Relaxed structures from a DFT study of these cases:
- a 2-atom Mn cluster on α-cristobalite SiO2(101) with 2.4 OSiMe3 and 2.4 OH per nm²
- a single Mn adatom on α-cristobalite SiO2(101) with 2.4 OSiMe3 and 2.4 OH per nm²
- a 3-atom Mn cluster on α-cristobalite SiO2(101) with 2.4 OSiMe3 and 2.4 OH per nm²
- a 4-atom Mn cluster on α-cristobalite SiO2(101) with 2.4 OSiMe3 and 2.4 OH per nm²
- a 5-atom Mn cluster on α-cristobalite SiO2(101) with 2.4 OSiMe3 and 2.4 OH per nm²
- a 6-atom Mn cluster on α-cristobalite SiO2(101) with 2.4 OSiMe3 and 2.4 OH per nm²

They can include metastable forms and reference structures, such as a clean host or a free molecule. Learned potentials proposed many of the starting structures, and made any amorphous part.

A slab (C12H48Mn4O64Si36, net moment 10 μB), relaxed in PBEsol with the first 40 atoms held:
164
Lattice="12.8567 0 0 -2.0524 12.6918 0 0 0 30.6" pbc="T T F"
H 7.08 2.814 2
H 3.353 5.987 2
H -0.375 9.16 2
H 8.755 12.333 2
H 1.73 0.184 2.474
H 10.859 3.357 2.474
H 7.132 6.53 2.474
H 3.405 9.703 2.474
O 5.86 1.102 3.332
O 2.133 4.275 3.332
O 11.262 7.448 3.332
O 7.535 10.621 3.332
Si 6.589 2.542 3.355
Si 2.862 5.715 3.355
Si -0.866 8.888 3.355
Si 8.264 12.061 3.355
Si 2.254 0.294 3.843
O 9.266 0.518 3.774
Si 11.383 3.467 3.843
O 5.539 3.691 3.774
Si 7.656 6.64 3.843
O 1.812 6.864 3.774
Si 3.929 9.813 3.843
O 10.942 10.037 3.774
O 0 2.816 3.898
O 9.129 5.989 3.898
O 5.402 9.162 3.898
O 1.675 12.335 3.898
Si 5.232 0.017 4.345
O 2.383 1.84 4.29
Si 1.505 3.19 4.345
O 11.512 5.013 4.29
Si 10.634 6.363 4.345
O 7.785 8.186 4.29
Si 6.907 9.536 4.345
O 4.058 11.358 4.29
O 7.806 2.577 4.414
O 4.078 5.75 4.414
O 0.351 8.923 4.414
O 9.48 12.096 4.414
Si 1.65 8.069 4.848
Si 9.105 1.72 4.85
O 10.416 2.671 4.884
Si 5.378 4.89 4.861
O 6.688 5.845 4.882
O 2.964 9.015 4.882
Si 10.78 11.234 4.867
O -0.768 12.192 4.881
O 5.293 0.634 5.849
O 10.683 6.987 5.844
O 1.507 3.794 5.867
O 6.961 10.144 5.857
O 8.874 1.127 6.338
O 1.4 7.498 6.338
O 5.173 4.298 6.357
O 10.588 10.646 6.368
O 2.144 11.388 7.235
Si 4.86 0.173 7.341
O 0.5 1.879 7.349
O 9.653 5.045 7.277
Si 10.285 6.538 7.35
O 5.927 8.191 7.271
Si 1.137 3.369 7.394
Si 6.548 9.685 7.357
O 3.645 6.942 7.6
O 11.097 0.572 7.672
O 7.384 3.783 7.737
Si 9.595 1.159 7.787
Si 5.863 4.325 7.828
Si 2.148 7.529 7.773
O -0.093 10.102 7.806
O 3.748 1.193 7.929
O 9.159 7.544 7.94
Si -1.609 10.672 7.856
O 5.417 10.693 7.946
O 0.041 4.364 8.07
O 6.131 0.21 8.348
Si 12.545 0.882 8.344
O 2.451 3.432 8.341
Si 8.874 4.068 8.316
O 11.577 6.609 8.32
Si 5.091 7.227 8.277
Si 1.41 10.426 8.326
O 9.672 2.658 8.405
O 5.89 5.829 8.449
O 2.235 9.027 8.407
O 7.804 9.748 8.375
O -1.551 12.178 8.464
O 8.743 0.221 8.792
O 5.034 3.36 8.828
O 1.333 6.582 8.788
Si 3.658 2.499 8.894
Si -0.049 5.745 8.932
Si 9.032 8.835 8.922
O 10.38 9.735 8.851
Si 5.338 12.024 8.87
O 8.875 4.655 9.833
O 4.949 7.861 9.77
H 4.508 8.725 9.837
O 1.468 11.077 9.818
O 12.417 1.473 9.856
H 12.071 2.377 9.947
H 1.083 11.964 9.933
H 8.532 5.553 9.98
O 3.401 1.983 10.4
O 8.77 8.316 10.418
O 5.158 11.592 10.422
O -0.261 5.47 10.51
H 0.234 8.604 10.479
H 7.645 2.035 11.016
H 11.398 8.342 10.966
H 5.926 1.585 11.154
H 2.513 6.74 11.318
C -0.414 8.247 11.295
H 1.001 3.702 11.504
H 9.861 0.072 11.629
C 6.91 1.497 11.639
H 4.085 4.81 11.558
H 6.407 9.746 11.662
Si 0.073 6.523 11.796
Si 5.384 12.423 11.849
H 5.834 8.086 11.911
H 0.754 2.016 12.023
Si 3.158 2.527 11.971
H 7.401 5.859 11.975
Si 8.301 8.172 12.013
H 5.339 3.68 12.118
H 9.176 5.809 12.15
H -0.251 8.935 12.146
C 1.357 2.922 12.194
C 1.887 6.534 12.201
C 6.575 8.828 12.243
C 4.289 3.983 12.254
C 8.268 6.357 12.442
C 7.151 12.373 12.423
H 6.87 2.012 12.612
H 3.239 11.487 12.631
H 2.22 5.591 12.656
H 9.649 10.142 12.725
H 7.499 11.368 12.698
H 3.104 0.184 12.838
H 2.065 7.343 12.937
C 3.597 1.129 13.121
H 10.488 8.629 13.135
C 9.5 9.112 13.088
H 4.683 10.451 13.122
C 4.27 11.487 13.058
H 4.682 0.958 13.161
H 1.175 3.266 13.225
H 10.898 5.985 13.171
H 9.321 0.335 13.303
H 4.18 4.375 13.278
C -0.868 5.901 13.277
H 6.402 9.039 13.313
H -0.625 4.845 13.477
H 8.148 6.246 13.533
H 4.318 12.012 14.05
H 3.266 1.367 14.146
H 9.103 9.17 14.115
H -0.565 6.489 14.162
Mn 3.035 10.45 14.549
Mn 0.8 9.786 15.103
Mn 2.891 8.356 15.716
Mn 2.503 10.668 16.871

A slab (C12H48Mn4O64Si36, net moment 8 μB), relaxed in rev-vdW-DF2 with the first 40 atoms held:
164
Lattice="12.8567 0 0 -2.0524 12.6918 0 0 0 30.6" pbc="T T F"
H 7.08 2.814 2
H 3.353 5.987 2
H -0.375 9.16 2
H 8.755 12.333 2
H 1.73 0.184 2.474
H 10.859 3.357 2.474
H 7.132 6.53 2.474
H 3.405 9.703 2.474
O 5.86 1.102 3.332
O 2.133 4.275 3.332
O 11.262 7.448 3.332
O 7.535 10.621 3.332
Si 6.589 2.542 3.355
Si 2.862 5.715 3.355
Si -0.866 8.888 3.355
Si 8.264 12.061 3.355
Si 2.254 0.294 3.843
O 9.266 0.518 3.774
Si 11.383 3.467 3.843
O 5.539 3.691 3.774
Si 7.656 6.64 3.843
O 1.812 6.864 3.774
Si 3.929 9.813 3.843
O 10.942 10.037 3.774
O 0 2.816 3.898
O 9.129 5.989 3.898
O 5.402 9.162 3.898
O 1.675 12.335 3.898
Si 5.232 0.017 4.345
O 2.383 1.84 4.29
Si 1.505 3.19 4.345
O 11.512 5.013 4.29
Si 10.634 6.363 4.345
O 7.785 8.186 4.29
Si 6.907 9.536 4.345
O 4.058 11.358 4.29
O 7.806 2.577 4.414
O 4.078 5.75 4.414
O 0.351 8.923 4.414
O 9.48 12.096 4.414
Si 9.104 1.718 4.853
O 10.419 2.671 4.893
Si 5.378 4.887 4.867
O 6.689 5.845 4.893
Si 1.649 8.066 4.856
O 2.965 9.016 4.892
Si 10.779 11.23 4.875
O -0.767 12.192 4.892
O 5.291 0.636 5.85
O 10.68 7.007 5.839
O 1.512 3.806 5.865
O 6.944 10.155 5.859
O 8.865 1.108 6.333
O 1.404 7.475 6.344
O 5.169 4.28 6.36
O 10.581 10.626 6.373
O 9.587 5.074 7.239
Si 4.819 0.2 7.34
O 0.463 1.89 7.331
Si 10.228 6.567 7.334
O 5.855 8.227 7.274
O 2.091 11.413 7.256
Si 1.096 3.386 7.383
Si 6.488 9.722 7.359
O 11.085 0.527 7.682
O 3.623 6.887 7.67
Si 9.591 1.149 7.783
O 7.369 3.725 7.768
Si 5.859 4.314 7.835
Si 2.132 7.513 7.793
O -0.115 10.053 7.84
O 3.696 1.246 7.87
O 9.098 7.591 7.893
Si -1.624 10.656 7.869
O 5.357 10.745 7.931
O -0.024 4.393 8.009
Si 12.539 0.871 8.336
Si 8.873 4.058 8.296
O 11.5 6.632 8.339
Si 5.088 7.217 8.297
Si 1.393 10.415 8.343
O 6.071 0.254 8.375
O 9.717 2.669 8.359
O 2.383 3.463 8.374
O 5.936 5.835 8.421
O 2.244 9.025 8.398
O 7.732 9.781 8.402
O -1.527 12.178 8.446
O 8.703 0.255 8.794
O 4.982 3.394 8.842
O 1.266 6.602 8.806
Si 3.61 2.519 8.881
Si -0.115 5.75 8.913
Si 8.967 8.855 8.919
O 10.322 9.756 8.87
Si 5.287 12.063 8.889
O 8.912 4.657 9.814
O 4.988 7.825 9.809
O 12.418 1.467 9.852
H 4.558 8.69 9.921
O 1.447 11.046 9.85
H 11.996 2.336 9.96
H 8.49 5.517 9.976
H 1.097 11.944 9.986
O 3.365 1.959 10.379
O 8.703 8.287 10.403
O 5.128 11.647 10.445
O -0.328 5.432 10.487
H 0.117 8.575 10.484
H 7.776 2.13 10.832
H 11.267 8.288 10.89
H 6.057 1.716 11.029
H 9.948 0.14 11.326
H 3.975 4.886 11.35
C -0.563 8.212 11.269
H 2.379 6.745 11.396
C 7.048 1.64 11.499
H 0.932 3.63 11.468
H 6.326 9.781 11.507
H 7.066 5.911 11.721
Si -0.074 6.485 11.788
Si 5.476 12.553 11.827
Si 3.16 2.586 11.927
H 5.299 3.834 11.892
Si 8.151 8.131 11.975
H 0.782 1.981 12.113
C 4.249 4.105 12.074
H 5.681 8.253 12.135
H -0.46 8.908 12.119
C 1.347 2.922 12.197
H 8.775 5.675 12.185
C 6.504 8.974 12.229
C 7.311 12.504 12.2
C 7.892 6.311 12.333
C 1.731 6.551 12.265
H 7.031 2.216 12.438
H 7.666 11.508 12.497
H 2.078 5.638 12.765
H 9.673 9.916 12.819
H 3.269 0.286 12.872
H 3.412 11.654 12.873
H 9.588 0.507 13.027
H 10.702 5.79 12.984
H 1.86 7.391 12.971
C 3.688 1.269 13.141
H 4.182 4.546 13.082
C 9.412 8.893 13.133
H 4.778 1.171 13.207
H 1.184 3.329 13.208
C 11.776 5.809 13.21
H 10.34 8.311 13.193
H 6.474 9.403 13.242
C 4.459 11.773 13.19
H -0.769 4.78 13.443
H 7.581 6.208 13.386
H 4.842 10.777 13.448
H 3.311 1.518 14.147
H -0.93 6.421 14.115
H 8.984 8.951 14.147
H 4.477 12.39 14.104
Mn 0.487 10.115 14.751
Mn 2.582 8.841 15.38
Mn 2.361 11.266 15.951
Mn 5.043 0.339 17.154

A slab (C12H48Mn4O64Si36, net moment 10 μB), relaxed in PBEsol with the first 40 atoms held:
164
Lattice="12.8567 0 0 -2.0524 12.6918 0 0 0 30.6" pbc="T T F"
H 7.08 2.814 2
H 3.353 5.987 2
H -0.375 9.16 2
H 8.755 12.333 2
H 1.73 0.184 2.474
H 10.859 3.357 2.474
H 7.132 6.53 2.474
H 3.405 9.703 2.474
O 5.86 1.102 3.332
O 2.133 4.275 3.332
O 11.262 7.448 3.332
O 7.535 10.621 3.332
Si 6.589 2.542 3.355
Si 2.862 5.715 3.355
Si -0.866 8.888 3.355
Si 8.264 12.061 3.355
Si 2.254 0.294 3.843
O 9.266 0.518 3.774
Si 11.383 3.467 3.843
O 5.539 3.691 3.774
Si 7.656 6.64 3.843
O 1.812 6.864 3.774
Si 3.929 9.813 3.843
O 10.942 10.037 3.774
O 0 2.816 3.898
O 9.129 5.989 3.898
O 5.402 9.162 3.898
O 1.675 12.335 3.898
Si 5.232 0.017 4.345
O 2.383 1.84 4.29
Si 1.505 3.19 4.345
O 11.512 5.013 4.29
Si 10.634 6.363 4.345
O 7.785 8.186 4.29
Si 6.907 9.536 4.345
O 4.058 11.358 4.29
O 7.806 2.577 4.414
O 4.078 5.75 4.414
O 0.351 8.923 4.414
O 9.48 12.096 4.414
Si 9.107 1.723 4.843
O 10.418 2.672 4.88
Si 5.377 4.892 4.854
O 6.687 5.845 4.882
Si 1.65 8.065 4.862
O 2.961 9.018 4.883
Si 10.779 11.233 4.87
O -0.765 12.186 4.881
O 1.593 3.8 5.848
O 5.251 0.619 5.861
O 10.694 6.99 5.85
O 6.902 10.149 5.857
O 8.873 1.128 6.324
O 5.152 4.295 6.343
O 1.425 7.517 6.374
O 10.583 10.648 6.373
O 9.686 4.998 7.189
O 0.68 1.773 7.267
Si 1.244 3.289 7.346
Si 10.311 6.487 7.349
O 5.935 8.171 7.294
O 2.271 11.32 7.329
Si 4.947 0.135 7.376
Si 6.555 9.668 7.37
O 11.182 0.662 7.544
O 7.408 3.788 7.643
Si 9.659 1.159 7.738
O 3.639 6.973 7.705
Si 5.886 4.304 7.789
Si 2.116 7.489 7.843
O -0.085 10.158 7.783
Si -1.63 10.663 7.869
O 0.09 4.248 7.955
O 9.2 7.463 8.013
O 3.814 1.059 8.089
O 5.459 10.635 8.085
Si 8.888 4.055 8.245
O 6.277 0.222 8.285
Si 12.607 0.903 8.285
O 2.546 3.37 8.307
O 11.605 6.476 8.322
Si 5.118 7.213 8.324
O 7.885 9.729 8.28
Si 1.404 10.399 8.341
O 9.677 2.647 8.387
O 5.894 5.792 8.445
O 2.125 8.969 8.548
O -1.607 12.151 8.513
O 8.902 0.138 8.726
O 5.121 3.287 8.783
O 1.316 6.473 8.809
Si 3.736 2.459 8.935
Si -0.032 5.57 8.895
Si 9.044 8.802 8.93
O 10.425 9.659 8.851
Si 5.447 12.041 8.912
O 12.468 1.6 9.746
O 8.885 4.704 9.735
H 1.291 12.183 9.713
H 12.207 2.538 9.776
O 5.09 7.802 9.837
O 1.373 11.204 9.815
H 8.287 5.448 9.92
H 4.663 8.659 10.001
O -0.242 5.036 10.402
O 8.669 8.395 10.435
O 3.495 2.057 10.473
H 8.25 2.201 10.542
O 5.258 11.811 10.495
H -0.339 7.923 10.721
H 2.598 5.098 10.771
H 4.366 4.889 10.915
H 10.764 7.648 10.922
H 6.522 2.031 10.955
H 6.66 6.093 11.09
H 10.279 0.192 11.156
C 7.547 1.866 11.32
H 6.265 9.906 11.333
C 3.403 4.737 11.43
C -1.113 7.526 11.402
Si 7.865 0.087 11.774
H 10.032 4.536 11.804
Mn 1.085 10.82 11.817
H 0.751 2.682 11.87
Si 3.234 2.938 11.893
Si -0.681 5.781 11.852
C 7.335 6.318 11.934
Si 7.91 8.091 11.897
H 8.154 5.585 11.976
C 7.646 12.552 12.031
H 7.708 2.516 12.196
C 6.445 9.21 12.164
H 3.414 5.374 12.328
H -1.074 8.184 12.293
H 5.53 8.613 12.307
H 7.927 11.513 12.257
C 1.579 2.381 12.529
H 1.585 1.274 12.581
C 10.814 4.725 12.556
H 1.509 6.554 12.736
H 6.733 6.178 12.849
H 10.013 0.482 12.887
H 5.545 2.861 12.852
H 11.226 3.752 12.873
H 3.756 12.26 13.044
C 0.723 5.855 13.072
H 9.649 9.361 13.143
H 6.597 9.811 13.073
C 4.539 2.537 13.156
H 1.179 4.878 13.287
C 9.125 8.393 13.279
C 4.841 12.265 13.271
H 4.568 1.452 13.375
H 10.356 5.194 13.442
H 9.891 7.609 13.362
Mn -0.738 10.503 13.384
H 1.383 2.754 13.547
Mn 1.57 9.307 13.62
H 5.094 11.25 13.609
H 0.309 6.255 14.015
Mn 1.364 11.843 14.03
H 7.063 0.272 14.106
H 4.283 3.054 14.097
H 8.578 8.441 14.235

A slab (C12H48Mn4O64Si36, net moment 10 μB), relaxed in rev-vdW-DF2 with the first 40 atoms held:
164
Lattice="12.8567 0 0 -2.0524 12.6918 0 0 0 30.6" pbc="T T F"
H 7.08 2.814 2
H 3.353 5.987 2
H -0.375 9.16 2
H 8.755 12.333 2
H 1.73 0.184 2.474
H 10.859 3.357 2.474
H 7.132 6.53 2.474
H 3.405 9.703 2.474
O 5.86 1.102 3.332
O 2.133 4.275 3.332
O 11.262 7.448 3.332
O 7.535 10.621 3.332
Si 6.589 2.542 3.355
Si 2.862 5.715 3.355
Si -0.866 8.888 3.355
Si 8.264 12.061 3.355
Si 2.254 0.294 3.843
O 9.266 0.518 3.774
Si 11.383 3.467 3.843
O 5.539 3.691 3.774
Si 7.656 6.64 3.843
O 1.812 6.864 3.774
Si 3.929 9.813 3.843
O 10.942 10.037 3.774
O 0 2.816 3.898
O 9.129 5.989 3.898
O 5.402 9.162 3.898
O 1.675 12.335 3.898
Si 5.232 0.017 4.345
O 2.383 1.84 4.29
Si 1.505 3.19 4.345
O 11.512 5.013 4.29
Si 10.634 6.363 4.345
O 7.785 8.186 4.29
Si 6.907 9.536 4.345
O 4.058 11.358 4.29
O 7.806 2.577 4.414
O 4.078 5.75 4.414
O 0.351 8.923 4.414
O 9.48 12.096 4.414
Si 9.106 1.721 4.848
O 10.42 2.671 4.89
Si 5.376 4.889 4.86
O 6.689 5.844 4.892
Si 1.647 8.062 4.867
O 2.963 9.016 4.894
Si 10.777 11.229 4.879
O -0.763 12.184 4.892
O 1.594 3.807 5.848
O 10.699 7.01 5.846
O 5.252 0.632 5.858
O 6.897 10.158 5.86
O 8.872 1.112 6.326
O 5.148 4.275 6.344
O 1.403 7.495 6.372
O 10.575 10.625 6.38
O 9.653 5.01 7.138
O 0.648 1.786 7.267
Si 1.214 3.308 7.345
Si 10.278 6.502 7.335
O 5.872 8.189 7.273
O 2.214 11.339 7.302
Si 4.899 0.156 7.367
Si 6.507 9.685 7.37
O 11.173 0.611 7.575
O 7.404 3.743 7.649
Si 9.656 1.144 7.745
O 3.612 6.898 7.695
Si 5.887 4.29 7.791
Si 2.1 7.462 7.841
O -0.103 10.083 7.807
O 0.044 4.276 7.916
Si -1.64 10.631 7.882
O 3.758 1.1 8.046
O 9.146 7.478 7.975
O 5.401 10.664 8.062
Si 8.896 4.05 8.216
O 6.214 0.243 8.306
Si 12.611 0.88 8.293
O 2.499 3.404 8.332
Si 5.092 7.193 8.303
O 7.818 9.733 8.317
Si 1.398 10.378 8.326
O 9.709 2.652 8.364
O 5.927 5.8 8.41
O 11.544 6.484 8.351
O 2.168 8.965 8.511
O -1.57 12.135 8.5
O 8.855 0.155 8.733
O 5.093 3.304 8.795
O 1.265 6.492 8.828
Si 3.7 2.478 8.932
Si -0.079 5.571 8.897
Si 8.988 8.793 8.937
O 10.373 9.658 8.869
Si 5.393 12.059 8.917
O 8.909 4.734 9.696
H 1.214 12.143 9.736
O 12.482 1.57 9.764
H 12.183 2.495 9.82
H 8.359 5.523 9.838
O 5.036 7.789 9.818
O 1.381 11.174 9.81
H 4.498 8.579 9.995
O -0.272 4.999 10.397
O 8.615 8.324 10.431
O 3.471 2.065 10.472
H 8.178 2.245 10.484
O 5.218 11.837 10.507
H 2.508 5.12 10.719
H 4.276 4.936 10.847
H -0.418 7.886 10.823
H 10.696 7.521 10.881
H 6.473 2.052 10.96
H 6.548 6.006 10.979
H 10.274 0.297 11.068
H 6.181 9.823 11.246
C 7.513 1.911 11.291
C 3.321 4.778 11.374
C 11.636 7.439 11.435
Si 7.872 0.134 11.755
H 9.973 4.407 11.785
Mn 1.146 10.764 11.84
H 0.706 2.737 11.876
Si 3.19 2.977 11.874
Si -0.753 5.692 11.865
C 7.16 6.24 11.862
Si 7.797 8.002 11.868
C 7.672 12.611 11.943
H 7.955 5.49 11.97
C 6.391 9.203 12.125
H 7.972 11.566 12.106
H 7.692 2.577 12.15
H 3.338 5.428 12.262
H -1.292 8.066 12.337
H 5.466 8.666 12.386
H 1.526 1.281 12.478
C 1.535 2.384 12.503
C 10.765 4.57 12.528
H 6.495 6.133 12.736
H 10.064 0.499 12.817
H 11.201 3.589 12.781
H 1.403 6.511 12.805
H 5.486 3.088 12.85
H 6.63 9.876 12.96
C 4.519 2.659 13.147
C 0.623 5.801 13.123
H 3.823 12.321 13.121
C 8.962 8.198 13.319
H 9.512 9.154 13.273
C 4.911 12.341 13.307
H 4.657 1.586 13.353
H 1.089 4.843 13.375
H 10.316 4.975 13.448
H 9.694 7.386 13.41
Mn -0.747 10.449 13.398
H 1.35 2.69 13.544
Mn 1.625 9.288 13.73
H 5.189 11.344 13.672
H 0.171 6.208 14.044
H 7.157 0.378 14.11
H 4.213 3.139 14.091
Mn 1.338 11.851 14.11
H 8.356 8.21 14.24

A slab (C12H48Mn5O64Si36, net moment 23 μB), relaxed in r2SCAN+rVV10 with the first 40 atoms held:
165
Lattice="12.8567 0 0 -2.0524 12.6918 0 0 0 30.6" pbc="T T F"
H 7.08 2.814 2
H 3.353 5.987 2
H -0.375 9.16 2
H 8.755 12.333 2
H 1.73 0.184 2.474
H 10.859 3.357 2.474
H 7.132 6.53 2.474
H 3.405 9.703 2.474
O 5.86 1.102 3.332
O 2.133 4.275 3.332
O 11.262 7.448 3.332
O 7.535 10.621 3.332
Si 6.589 2.542 3.355
Si 2.862 5.715 3.355
Si -0.866 8.888 3.355
Si 8.264 12.061 3.355
Si 2.254 0.294 3.843
O 9.266 0.518 3.774
Si 11.383 3.467 3.843
O 5.539 3.691 3.774
Si 7.656 6.64 3.843
O 1.812 6.864 3.774
Si 3.929 9.813 3.843
O 10.942 10.037 3.774
O 0 2.816 3.898
O 9.129 5.989 3.898
O 5.402 9.162 3.898
O 1.675 12.335 3.898
Si 5.232 0.017 4.345
O 2.383 1.84 4.29
Si 1.505 3.19 4.345
O 11.512 5.013 4.29
Si 10.634 6.363 4.345
O 7.785 8.186 4.29
Si 6.907 9.536 4.345
O 4.058 11.358 4.29
O 7.806 2.577 4.414
O 4.078 5.75 4.414
O 0.351 8.923 4.414
O 9.48 12.096 4.414
Si 9.106 1.724 4.832
Si 5.375 4.891 4.845
Si 1.647 8.066 4.849
O 10.413 2.672 4.867
O 6.681 5.845 4.869
O 2.956 9.017 4.87
Si 10.777 11.234 4.858
O -0.77 12.184 4.869
O 5.273 0.625 5.844
O 1.581 3.812 5.833
O 10.698 7.008 5.832
O 6.892 10.148 5.852
O 8.89 1.123 6.305
O 5.159 4.283 6.323
O 1.423 7.502 6.347
O 10.568 10.647 6.353
O 9.62 5.045 7.133
O 0.619 1.813 7.241
Si 4.889 0.161 7.34
Si 1.198 3.32 7.321
Si 10.271 6.516 7.315
O 5.867 8.219 7.3
O 2.2 11.356 7.271
Si 6.509 9.703 7.363
O 11.157 0.631 7.6
Si 9.647 1.175 7.726
O 7.387 3.76 7.663
O 3.612 6.939 7.707
Si 5.873 4.301 7.772
Si 2.101 7.481 7.813
O -0.115 10.118 7.756
Si -1.642 10.661 7.839
O 0.047 4.292 7.899
O 9.171 7.517 7.943
O 3.755 1.133 7.956
O 5.429 10.701 8.045
Si 8.88 4.07 8.195
O 6.175 0.231 8.305
Si 12.608 0.899 8.266
O 9.702 2.684 8.312
O 2.482 3.406 8.292
O 11.542 6.485 8.309
Si 5.094 7.203 8.299
O 7.824 9.747 8.291
Si 1.381 10.392 8.273
O 5.906 5.806 8.375
O -1.571 12.16 8.449
O 2.135 8.981 8.467
O 8.816 0.216 8.703
O 5.063 3.321 8.758
O 1.258 6.511 8.778
O 10.375 9.7 8.825
Si 3.684 2.481 8.863
Si -0.078 5.595 8.852
Si 9.008 8.826 8.892
Si 5.383 12.09 8.89
O 12.521 1.585 9.731
O 8.911 4.738 9.671
H 12.245 2.506 9.804
O 5.06 7.757 9.82
O 1.356 11.133 9.765
H 1.063 12.06 9.757
H 8.35 5.498 9.854
H 4.556 8.545 10.044
O 3.43 2.028 10.377
O -0.276 5.057 10.353
O 8.656 8.364 10.38
O 5.234 11.877 10.476
H 8.689 2.217 10.655
H -0.278 7.958 10.699
H 2.643 5.074 10.774
H 10.836 7.676 10.79
H 4.397 4.845 10.87
H 10.532 0.298 11.042
H 6.959 2.092 10.994
H 6.622 6.071 11.017
H 8.059 11.281 11.075
H 6.161 9.746 11.182
C -1.085 7.569 11.332
C 7.956 1.846 11.371
C 3.452 4.689 11.399
C 7.904 12.235 11.584
Si 8.144 0.013 11.674
Si 3.271 2.88 11.816
H 10.017 4.612 11.797
Si -0.681 5.816 11.795
Si 7.888 8.06 11.83
Mn 1.501 10.577 11.837
H 0.799 2.738 11.925
H 8.065 5.554 11.934
C 7.273 6.3 11.864
C 6.459 9.221 12.088
H -1.118 8.218 12.21
H 8.1 2.405 12.301
H 3.493 5.296 12.306
H 1.582 1.275 12.532
C 1.633 2.369 12.523
C 10.812 4.786 12.523
H 5.585 8.679 12.458
H 1.556 6.491 12.598
H 8.341 12.147 12.582
H 5.597 2.87 12.685
H 11.22 3.811 12.809
H 6.655 6.188 12.761
H 6.72 9.972 12.834
H 4.812 1.293 12.874
C 4.659 2.375 12.942
C 0.744 5.868 12.98
H 9.585 9.304 13.133
H 1.144 4.887 13.232
C 9.088 8.332 13.223
H 9.862 7.569 13.295
H 4.863 11.272 13.296
C 5.331 12.258 13.314
H 10.382 5.233 13.422
H 6.613 0.292 13.587
H 1.504 2.708 13.553
Mn -0.358 10.574 13.82
H 0.386 6.335 13.904
Mn 2.033 9.035 13.946
H 4.424 2.607 13.984
Mn 2.027 11.65 14.133
H 6.079 12.267 14.111
H 8.535 8.336 14.167
Mn 1.032 10.264 16.103
